(130)-oriented Hg2CdS3 surface in #44 by DFT (r2SCAN) -> surface energy 0.32 J/m2
BiPd2Te3 in #156 by r2SCAN+rVV10 -> shear modulus 24 GPa, Young's modulus 64 GPa
wurtz-stannite Li2CdSnS4 by derived from AMSET without the carriers' screening of phonons (r2SCAN's bands fitted to HSE06's, with spin-orbit coupling), and from the phonons' Boltzmann equation (r2SCAN) -> peak figure of merit with electrons at 600 K for the lattice scaled from 300 K 0.058
Zr3GeO8 in #121 by BSE on r2SCAN -> linear dichroism of the O K edge 0.52 Mb, depth of the O K edge's first peak under the conduction band by the Bethe-Salpeter equation 0.9 eV
Ti4Ir3 in #2 by DFT (r2SCAN) -> energy of formation -0.86 eV/atom
BaGa4O7 in #15 by AMSET without the carriers' screening of phonons (r2SCAN's bands fitted to HSE06's, with spin-orbit coupling) -> mobility of electrons at 900 K by AMSET 7 cm²/(V s), peak power factor with electrons at 900 K by AMSET 1.9 μW/(cm K²), Seebeck coefficient with 10¹⁹ electrons per cm³ at 900 K by AMSET -312 μV/K, peak figure of merit with electrons at 900 K for an assumed lattice 0.15, mobility of electrons at 900 K by AMSET along the second-best axis 7 cm²/(V s), rate at which polar phonons scatter electrons in the pure crystal at 900 K 642.1 per ps
Ag2CdGeSe4 in Pc by r2SCAN+rVV10 (remark: without LO-TO splitting) -> top optical phonon 276 cm-1
Cu2GaBS4 in #82 by DFT (r2SCAN) -> energy of formation -0.57 eV/atom
hexagonal GeSb4Te7 in P-3m1 by r2SCAN+rVV10 -> energy of formation -0.12 eV/atom; vs experiment: formation enthalpy = -135.32 kJ/mol (layered tetradymite-like, 298 K, silver-saturated, extrapolated from 455-505 K, EMF of galvanic cells)
Zr5N6 in C2/m, (10-1) surface by DFT-PBEsol -> work function 2.86 eV
zircon-type tantalum borate by r2SCAN, of the electrons alone, at long wavelengths -> refractive index 2.186, birefringence 0.002
Al4V2O9 in #165 by harmonic phonons in HSE06 (with PBEsol+U's Born charges) -> mean phonon frequency by HSE06 453 cm⁻¹, zero-point energy by HSE06 84.3 meV per atom, lowest phonon among the waves that double the cell (negative if imaginary) by HSE06 59 cm⁻¹, top of the phonon spectrum by HSE06 831 cm⁻¹, root-mean-square displacement of V along one axis at 0 K by HSE06 0.0358 Å, mean force constant of V by HSE06 364 N/m
Cd3O2S in #9 by DFT (r2SCAN) -> computed band gap 0.42 eV
MoTe2O7 in #14 by hybrid DFT (HSE06) -> computed least direct gap 4.06 eV, computed band gap with spin-orbit coupling 3.96 eV
sodium cyanate in #160 by HSE06+D3 (remark: without LO-TO splitting) -> top optical phonon 2319 cm-1
BaAg2GeS4 in I-42m by hybrid DFT (HSE06) -> computed least direct gap 2.08 eV